Simulation summary

## single Cu adatom at an A-type step on Cu(111) with Ta in every other edge site
transition-state theory on PBEsol with r²SCAN+rVV10's prefactor results
remark: the same calculation in r2SCAN+rVV10 missed its lab check on barriers; the added element's arrangement is assumed
rate per path of hopping along the step's foot (25 °C): 1.6e+06 s⁻¹
rate per path of hopping along the step's foot (100 °C): 3e+07 s⁻¹
rate per path of hopping along the step's foot (250 °C): 8.5e+08 s⁻¹
rate per path of hopping along the step's foot (400 °C): 5.5e+09 s⁻¹

## single Rh atom adsorbed at an A-type, square-microfaceted step of Ir(111)
transition-state theory on r²SCAN+rVV10 results
remark: this method missed its lab check on barriers
rate per path of hopping along the step's foot (25 °C): 0.00015 s⁻¹
rate per path of hopping along the step's foot (100 °C): 0.32 s⁻¹
rate per path of hopping along the step's foot (250 °C): 2000 s⁻¹
rate per path of hopping along the step's foot (400 °C): 260000 s⁻¹

## isolated Rh adatom at an Ge-alloyed B-type step edge on Rh(111) (Ge in alternate edge sites)
transition-state theory on RPBE with PBEsol's prefactor results
remark: the same calculation in r2SCAN+rVV10 missed its lab check on barriers; the adatom is metastable, as it's lower once it enters or rearranges the surface; the added element's arrangement is assumed
rate per path of hopping along the step's foot (25 °C): 4.1 s⁻¹
rate per path of hopping along the step's foot (100 °C): 930 s⁻¹
rate per path of hopping along the step's foot (250 °C): 440000 s⁻¹
rate per path of hopping along the step's foot (400 °C): 1.4e+07 s⁻¹

## single Rh atom adsorbed at an A-type, square-microfaceted step of Ru(0001)
transition-state theory on RPBE with PBEsol's prefactor results
remark: the same calculation in r2SCAN+rVV10 missed its lab check on barriers
rate per path of hopping along the step's foot (25 °C): 0.049 s⁻¹
rate per path of hopping along the step's foot (100 °C): 32 s⁻¹
rate per path of hopping along the step's foot (250 °C): 52000 s⁻¹
rate per path of hopping along the step's foot (400 °C): 3.1e+06 s⁻¹

## Co monomer at an A step, the kind with square microfacets, on Co(0001)
transition-state theory on r²SCAN+rVV10 with RPBE's prefactor results
remark: this method missed its lab check on barriers
rate per path of hopping along the step's foot (25 °C): 1e+09 s⁻¹
rate per path of hopping along the step's foot (100 °C): 5.4e+09 s⁻¹
rate per path of hopping along the step's foot (250 °C): 3.7e+10 s⁻¹
rate per path of hopping along the step's foot (400 °C): 1.1e+11 s⁻¹

## Mo adatom at a close-packed step on Mo(110) with Zn at alternate step-edge sites
transition-state theory on r²SCAN+rVV10 results
remark: this method missed its lab check on barriers; the adatom is metastable, as it's lower once it enters or rearranges the surface; the slab's magnetism may be an artefact; the added element's arrangement is assumed
rate per path of hopping along the step's foot (25 °C): 2.5 s⁻¹
rate per path of hopping along the step's foot (100 °C): 610 s⁻¹
rate per path of hopping along the step's foot (250 °C): 320000 s⁻¹
rate per path of hopping along the step's foot (400 °C): 1e+07 s⁻¹